Crystal; Case; Method; Remark; Result
one Ga atom on free-standing monolayer 1H-MoSe2 with two Se vacancies, one in each face and as close as they can be; -; HSE06+rVV10 on r²SCAN+rVV10 geometries; not checked against measurements; barrier to pass through the sheet from where it lands 1.78 eV
InFI + I⁺ + 2e⁻ channel in the electron ionization of gas-phase InFI2; -; B2GP-PLYP-D3(BJ)//ωB97X-D3(BJ); not checked against measurements; thermochemical threshold energy at 0 K 12.84 eV
HCl adsorbed on Pt(111)-(2×2)-O with 0.25 ML O in fcc hollows; non-dissociative adsorption, θ = 0.94 nm⁻²; rev-vdW-DF2; "not checked against measurements; at best metastable, as a reacted form is lower in r2SCAN+rVV10"; adsorption energy (negative if bound) -0.36 eV
amorphous Al3O3N; one H2 molecule, at one cell's bottleneck, in a ring of 5 Al, 1 N and 4 O atoms, centred 1.59 Å from the nearest atom of the undisturbed glass, closest contact H to O 1.40 Å, at the transition state; r²SCAN+rVV10; "a learned potential made the glass; for the intact gas, which may also react with the glass"; "Bader charge of the molecule -0.12 e; bond length in the molecule 0.820 Å; largest displacement of an atom of the glass 0.45 Å; strain energy of the glass 0.85 eV"
Si(100)-(2×1), with one H on each dimer atom; reaction Si-H* + ZrCl4 → Si-ZrCl3* + HCl (ligand exchange on a hydrogen-ended surface), 1.18 nm² cell; transition-state theory on rev-vdW-DF2//r²SCAN+rVV10; "not checked against measurements; the products lie above the transition state"; "log10 of the rate of crossing the barrier in s⁻¹ (from the gas at 1 Torr, per free site, 100 °C) -14.1; log10 of the rate of crossing the barrier in s⁻¹ (from the gas at 1 Torr, per free site, 200 °C) -10.7; log10 of the rate of crossing the barrier in s⁻¹ (from the gas at 1 Torr, per free site, 300 °C) -8.5; log10 of the rate of crossing the barrier in s⁻¹ (from the gas at 1 Torr, per free site, 400 °C) -6.8; log10 of the rate constant of crossing the barrier in s⁻¹ (from the adsorbed state, 100 °C) -7.8; log10 of the rate constant of crossing the barrier in s⁻¹ (from the adsorbed state, 200 °C) -3.4"
V_O+2H near the interface of a-SiO2 on a-InGaZnO4 (model 2); within non-crystalline InGaZnO4, 3.2 Å from interface no. 1; TASK; "one site in one model; one charge is only metastable; the glass itself may hold the carrier; the passivant doesn't stay bonded at the defect; the defect moves or rebonds away from this site; includes a wider rearrangement of the stack; an unsure charge correction; its depth differs with its charge; the same calculation in HSE06 missed its lab check"; transition level above valence band of amorphous InGaZnO4 (+4/+3) 3.37 eV
amorphous SiOCN with 11% H (modelled as Si40O40N18C10H14); one HCl molecule; transition-state theory on r²SCAN+rVV10; "not checked against measurements; the glass is a bond-switching model; for the intact gas, which may also react with the glass; uncertain by an order of magnitude or more; a real film may be far more permeable"; "log10 of the permeability in mol/(m s Pa) (dilute gas, 200 °C, median over 5 cells) -27.4; log10 of the permeability in mol/(m s Pa) (dilute gas, 400 °C, median over 5 cells) -23.8"
an isolated pair of neutral V and Fe atoms; lowest electronic state found, head-on collision, by centre-of-mass energy; scalar-relativistic PBE0; not checked against measurements; "distance of closest approach (at 1000 eV) 0.508 Å; distance of closest approach (at 3000 eV) 0.3452 Å"
atomic I adsorbed on bare Cu(111); coverage 1.14 per nm²; r²SCAN+rVV10; -; shortest bond from adsorbate I to surface Cu 2.65 Å
isolated Sn⁰–Cs⁰ atom pair; Sn → Cs (at rest), vs. E_lab, classical scattering on the repulsive part of V(r), lowest state found; scalar-relativistic r²SCAN; not checked against measurements; "nuclear stopping cross section (at 189 eV) 578 eV Å²; nuclear stopping cross section (at 568 eV) 1080 eV Å²; nuclear stopping cross section (at 1893 eV) 2010 eV Å²; nuclear stopping cross section (at 5680 eV) 3210 eV Å²"
amorphous SiO2 with 2.1 OSiMe3 and 2.1 OH per nm²; recoil ejection of H from the surface, 1.45 nm² slab at 0 K, outermost H launched along the outward normal, 1 bond to substrate C; r²SCAN molecular dynamics; "not checked against measurements; a learned potential made the glass"; "outward kinetic energy left to the H once it has escaped (estimated after a recoil of 4.964 eV) 0.01 eV; outward kinetic energy left to the H once it has escaped (estimated after a recoil of 5.237 eV) 0.21 eV; outward kinetic energy left to the H once it has escaped (estimated after a recoil of 7.016 eV) 2.04 eV"
the gas-phase dissociative ionization e⁻ + HfBr4 → HfBr3 + Br⁺ + 2 e⁻; -; ωB97M-V//ωB97X-D3(BJ); not checked against measurements; thermochemical threshold energy at 0 K 16.14 eV
Si-terminated C54 TiSi2(010) with one adsorbed F atom per cell; cut with its top layer 0.72 Å above the next (Ti) layer, 163 Å² surface cell, with a the shortest axis and c the longest; r2SCAN meta-GGA; "not checked against measurements; the bare face reconstructs in this cell"; "fraction of reflected electrons that keep their in-plane wavevector 0.67; fraction of electrons reflected into another band 0.39"
gaseous SiMeF(NHSiMe3); name: fluoro(methyl)(trimethylsilylamido)silicon; ωB97M-V//ωB97X-D3(BJ); not checked against measurements; adiabatic ionization energy 5.86 eV
reaction TaCp2* → Ta(cyclo[CCHCHCHCH])(Cp)* + H* on Si-terminated TaSi2(10-12); -; rev-vdW-DF2; the surface itself rearranges; "C-H distance in the transition state (breaking bond) 1.45 Å; magnitude of the transition state's imaginary frequency (rigid slab) 954 cm-1; net Bader charge on the adsorbate in the transition state 0.06 e; zero-point correction to the forward barrier -0.11 eV"
gaseous W(CO)2(N2); name: dicarbonyl(dinitrogen)tungsten; ωB97M-V//ωB97X-D3(BJ); -; electronic energy of the triplet relative to the singlet 0.33 eV